DFT results

Task: estimate the PBEsol result for a sulfur-for-nitrogen substitution in Ti4C3N in Pm-3m (1 of 4 replaced).
Answer: ΔE_sub 2.07 eV

Task: estimate the PBE result for ScGeSbTeSe3 in Pm (remark: doubtful).
Answer: density of states within about 0.4 eV of the Fermi energy 0.105 states/eV per atom

Task: estimate the PBEsol result for rocksalt tantalum carbide in Fm-3m (remark: doubtful).
Answer: density of states within about 0.4 eV of the Fermi energy 0.306 states/eV per atom

Q: What does PBE give for a (100) film of Pt2GeSi (about 8 Å thick ({110} on the underlying tetragonal axes))?
A: The computed band gap Eg is 0.00 eV.

Task: estimate the r2SCAN result for molybdenum.
Answer: density of states within about 0.2 eV of the Fermi energy 0.570 states/eV per atom and mean Fermi speed 8.379 10⁵ m/s

Task: estimate the r2SCAN result for the neutral fluorine interstitial in MgHgSeTe in R3m (28-atom host supercell).
Answer: computed largest spacing between adjacent energy levels near the Fermi level 0.882 eV and computed HOMO-LUMO gap 0.000 eV

Task: estimate the LDA result for FeB-type hafnium monosilicide (100) in Pnma (10.3-Å-thick slab).
Answer: work function Φ 2.68 eV

Task: estimate the MEAM (force field) result for the Co-Al compound CoAl7 in P2/m.
Answer: bulk modulus B0 95 GPa

Task: estimate the PW91 result for a neutral oxygen-site vacancy (site 3 of 8) in HfTiZr2Si4O16 in C2 (vs. pure elements, 24 atoms/cell) (remark: doubtful: it includes the strain energy of another functional's geometry).
Answer: E_f 5.50 eV

Task: estimate the PBE+D3(BJ) result for the (110) surface of β-brass (CuZn) in Pm-3m (10.3-Å-thick slab).
Answer: work function Φ 4.65 eV

Q: What does PBEsol give for CsCl-type TiRu?
A: The density of states within about 0.4 eV of the Fermi energy is 0.290 states/eV per atom.

Task: estimate the PBE result for the neutral hydrogen interstitial in Sc6AlInN8 (scandium aluminum indium nitride) in P2/m (32-atom host supercell).
Answer: greatest distance moved by any host atom 0.354 Å